DFT results

We ran DFT (LDA) on cubic titanium disulfide (space group Fd-3m) (remark: without LO-TO splitting) and found that its highest optical phonon frequency at Γ is 393 cm⁻¹. We ran DFT-PBEsol on GdNi4Sn (space group Cmmm) (remark: without LO-TO splitting) and found that its highest optical phonon frequency at Γ is 314 cm⁻¹. When BaPb3Pt (space group I4mm) is calculated with optPBE-vdW (remark: without LO-TO splitting), the highest optical phonon frequency at Γ is 128 cm⁻¹. We ran SevenNet-l3i5 (machine-learned potential) on B7Bi3P2Sb2 (space group R3m) (remark: without LO-TO splitting) and found that its highest optical phonon frequency at Γ is 731 cm⁻¹.